Computed values

tetragonal CaO$_{4}$Sn$_{2}$Zn (I4mm) (+1% (001) biaxial strain) was studied in PBE+D3(BJ), where its volume equals 17.7 Å^3/atom. Within PW91, TiMoIr3Co3 (P-4m2) is found to have a computed E$_{gap}$ of 0.00 eV. CSi7 (R3) was studied in CHGNet 0.3.0 (machine-learned potential), where its lowest zone-centre optic mode frequency (negative when imaginary) equals 148.0 cm-1. Within PBE, monoclinic Ge$_{2}$IrNi$_{3}$Si$_{2}$ (Pm) (+1% (001) biaxial strain) is found to have a volume of 13.8 Å^3/atom. Within r²SCAN, hexagonal GeTa (P6$_{3}$/mmc) is found to have a bulk modulus of 125 GPa. Within PBE, monoclinic Ge$_{3}$N$_{2}$P$_{2}$ (Pm) (+1% (001) biaxial strain) is found to have a unit-cell parameter a of 7.967 Å, a lattice constant b of 3.305 Å, a unit-cell edge length c of 9.175 Å, a mass density of 4.392 g/cc, a mean NN distance of 2.038 Å and a shortest center-to-vertex distance in the P coordination polyhedron of 2.257 Å. tetragonal Al$_{4}$CuRu (P4/mmm) (+1.5% (110) biaxial strain) was studied in PET-OMAD-S (machine-learned potential), where its strain energy E$_{s}$ equals 4.560 meV/atom and its average in-plane stress (tensile positive) equals 2.882 GPa. Within r2SCAN+rVV10, monoclinic Nb$_{3}$S$_{6}$Se$_{2}$Sn (Pm) (remark: doubtful: it includes the strain energy of another functional's geometry) is found to have a formation energy of -0.90 eV atom⁻¹. Within PBE+U, Ca4VMn2O10 (I4/mmm) is found to have a magnetic moment of 0.41 μB/atom. cubic CoSn (Pm$\bar{3}$m) was studied in PBEsol, where its magnetic moment equals 0.30 μB/atom. Within PET-OMat-S (machine-learned potential), trigonal In$_{3}$Mg$_{5}$ (P3m1) is found to have a lowest zone-centre optic mode frequency (negative when imaginary) of 18.23 cm-1. cubic NiW$_{3}$ (Pm$\bar{3}$m) was studied in PBEsol, where its average DOS within approximately ±0.2 eV of the Fermi level equals 0.768 states/eV per atom, its ⟨v$_{F}$⟩ equals 5.436 10⁵ m/s and its elastic stiffness c44 equals 162.7 GPa.